Computed values

HSE12s gives the (11-20) surface of Ca2Ni3CuSi2 (space group P3m1) (6.0 Å film) (remark: doubtful: it includes the strain energy of another functional's geometry) a surface energy of 1.38 J/m².
LDA predicts that Nb on the vanadium site (Nb_V) in V2NAs (space group P63/mmc, #194) (on 1 of 16 sublattice sites) (remark: doubtful: it includes the strain energy of another functional's geometry) has a substitution energy of 0.28 eV.
BEEF-vdW gives an AuPdPt2Mg4(10-10) slab (space group R-3m, #166) (6.5 Å thick film) (remark: doubtful: it includes the strain energy of another functional's geometry) a surface energy of 1.22 J/m².
MACE-MPA-0 (machine-learned potential) predicts that a MoW3V3(010) slab (space group P-1, #2) (12.6 Å thick film) has a surface energy of 3.54 J/m².
PET-OMat-S (machine-learned potential) gives AgCu4Al2 (space group I4/mmm) a shear modulus (Hill average) of 37.13 GPa, a Young's modulus (Hill average) of 100.8 GPa, an elastic constant C11 of 129.5 GPa, an elastic constant C12 of 116.0 GPa, an elastic constant C13 of 107.1 GPa and an elastic constant C33 of 142.4 GPa.
r2SCAN+rVV10+SOC gives CrSb3Se4S4 (space group C2/m, #12) a net moment of 0.18 μB per atom.
r²SCAN gives CuSr2O2BrI (space group I4mm, #107) a lattice constant a of 4.006 Å, a lattice constant c of 19.32 Å, a density of 5.114 g/cm³, a mean distance to the nearest neighbour of 2.524 Å and a mean distance from Br to its 5 nearest neighbours of 3.144 Å.
PET-OMAD-S+D3(BJ) (machine-learned potential) predicts that Sr3AlGaAs4 (space group C2) has a shear modulus (Hill average) of 28.98 GPa, a Young's modulus (Hill average) of 72.89 GPa, a highest zone-centre vibration of the computed cell of 340.6 cm⁻¹, an energy of mixing from Sr3Ga2As4 and Sr3Al2As4 in the C2/c structure of -0.543 meV/atom, a Poisson's ratio (Hill average) of 0.258 and a longitudinal speed of sound in a polycrystal of 4.285 km/s.